{"compound": "Lu2NiAg(103) surface", "space_group": "P4/mmm, #123", "system": "without spin polarization", "method": "r2SCAN", "specific surface energy [J/m²]": 1.22}
{"compound": "TaXe8I7F56(100) surface", "space_group": "I4, #79", "method": "r2SCAN+rVV10", "specific surface energy [J/m²]": 0.21}